Task: estimate the EAM (force field) result for Ni<sub>3</sub>Pt<sub>2</sub>Fe<sub>2</sub> (No. 12) (remark: without LO-TO splitting).
Answer: highest phonon wavenumber at q = 0 (without LO–TO splitting) 266 cm-1

Q: What does DFT (PBEsol) give for GaPd<sub>2</sub>Sr<sub>2</sub> (No. 43) (remark: without LO-TO splitting)?
A: The highest phonon wavenumber at q = 0 (without LO–TO splitting) is 222 cm-1.

Q: What does rigid-ion Morse (force field) give for Sr2Zr3O8 (C2/m) (remark: without LO-TO splitting)?
A: The highest phonon wavenumber at q = 0 (without LO–TO splitting) is 760 cm-1.

Q: What does DFT (PBEsol) give for CuSr<sub>2</sub>Ge<sub>2</sub> (No. 12) (remark: without LO-TO splitting)?
A: The highest phonon wavenumber at q = 0 (without LO–TO splitting) is 231 cm-1.

Q: What does MACE-MPA-0 (machine-learned potential) give for Fe<sub>2</sub>Ge (No. 139) (remark: without LO-TO splitting)?
A: The highest phonon wavenumber at q = 0 (without LO–TO splitting) is 251 cm-1.

Task: estimate the DFT (PBEsol) result for CuAuBa<sub>2</sub> (No. 160) (remark: without LO-TO splitting).
Answer: highest phonon wavenumber at q = 0 (without LO–TO splitting) 148 cm-1

Q: What does SevenNet-0 (machine-learned potential) give for Ga<sub>2</sub>Au<sub>2</sub>ScY (No. 164) (remark: without LO-TO splitting)?
A: The highest phonon wavenumber at q = 0 (without LO–TO splitting) is 185 cm-1.

Task: estimate the PET-OMAD-S (machine-learned potential) result for Ga<sub>2</sub>Cu<sub>3</sub>Y (No. 194) (remark: without LO-TO splitting).
Answer: highest phonon wavenumber at q = 0 (without LO–TO splitting) 239 cm-1

Task: estimate the DFT (PBEsol) result for Au<sub>2</sub>Pd<sub>5</sub>V (No. 139) (remark: without LO-TO splitting).
Answer: highest phonon wavenumber at q = 0 (without LO–TO splitting) 224 cm-1

Task: estimate the SevenNet-0 (machine-learned potential) result for Sc4PtNi2Au (R-3m) (remark: without LO-TO splitting).
Answer: highest phonon wavenumber at q = 0 (without LO–TO splitting) 174 cm-1

Q: What does PET-MAD-S 1.6+D3(BJ) (machine-learned potential) give for ZnAs<sub>2</sub>F<sub>12</sub> (No. 2) (remark: without LO-TO splitting)?
A: The highest phonon wavenumber at q = 0 (without LO–TO splitting) is 770 cm-1.

Task: estimate the r2SCAN meta-GGA result for SrCaAuAg (F-43m) (remark: without LO-TO splitting).
Answer: highest phonon wavenumber at q = 0 (without LO–TO splitting) 166 cm-1